Calculated properties

| Formula | Symmetry | System | Theory | Remark | Result |
|---|---|---|---|---|---|
| FeCo2Ni | No. 123 | - | PW91 | - | N(E) within ~0.4 eV of EF 0.963 states/eV per atom; degree of spin polarisation around EF -41.03 %; maximum local spin moment 2.626 μB |
| Hf2ZrN2 | No. 10 | - | LAK | - | N(E) within ~0.4 eV of EF 0.318 states/eV per atom |
| WRuO4 | No. 65 | substitutional N on the O site (next to 2 Ru and 1 W), doped with 25% nitrogen and biaxially strained by -2% in the (010) plane (tetragonal {110}) | PBE | doubtful: the average over energy may be far from the value at the Fermi level itself, and can even change the other way | N(E) within ~0.4 eV of EF 0.462 states/eV per atom |
| Zr6CN5 | Cmmm | - | PBEsol | - | N(E) within ~0.4 eV of EF 0.288 states/eV per atom |
| RuRh | No. 166 | neutral Ru-site vacancy, 32 atoms/cell | PBEsol | - | N(E) within ~0.4 eV of EF 1.114 states/eV per atom |
| La2Pd2ZnSn | No. 7 | - | r2SCAN | - | N(E) within ~0.4 eV of EF 0.623 states/eV per atom |
| Ta2W3N5 | No. 187 | - | PBE | - | N(E) within ~0.4 eV of EF 0.385 states/eV per atom |
| Ta3NbS7Se | P3m1 | neutral S vacancy (site 6 of 7), 36-atom cell | r2SCAN+D3(BJ) | - | N(E) within ~0.4 eV of EF 0.553 states/eV per atom |
| WMoGe2Si2 | No. 65 | neutral Ge-site vacancy, 36 atoms/cell | PBE | - | N(E) within ~0.4 eV of EF 0.318 states/eV per atom |
| TiTaSi2 | No. 187 | - | PBEsol | - | N(E) within ~0.4 eV of EF 0.474 states/eV per atom; Hill-averaged shear modulus GH 65.94 GPa; VRH Young's modulus 175.2 GPa; elastic stiffness constant C11 204.9 GPa; elastic stiffness constant C12 146.4 GPa; elastic stiffness constant C13 126.0 GPa |
| Ti2CN | C2/m | O substituting for N, 25% O | PBE+U | - | N(E) within ~0.4 eV of EF 0.342 states/eV per atom |
| TaTiAl8 | No. 10 | - | PBE | - | N(E) within ~0.4 eV of EF 0.536 states/eV per atom |
| Zr2InC MAX phase | - | neutral Zr-site vacancy, 32 atoms/cell | PBEsol | - | N(E) within ~0.4 eV of EF 0.482 states/eV per atom |
| CsOs2O6 | No. 141 | neutral O-site vacancy, 36 atoms/cell | PBEsol | doubtful: the average over energy may be far from the value at the Fermi level itself, and can even change the other way | N(E) within ~0.4 eV of EF 0.541 states/eV per atom |
| TaMo3S8 | Imm2 | - | vdW-DF2 | doubtful | N(E) within ~0.4 eV of EF 0.248 states/eV per atom |
| Mn2AlB2 MAB phase | - | substitutional Mo on the Mn site, dopant: Mo, 25% | AM05 | - | N(E) within ~0.4 eV of EF 0.614 states/eV per atom; degree of spin polarisation around EF 16.60 %; total magnetization of the cell 0.764 μB; maximum local spin moment 0.454 μB |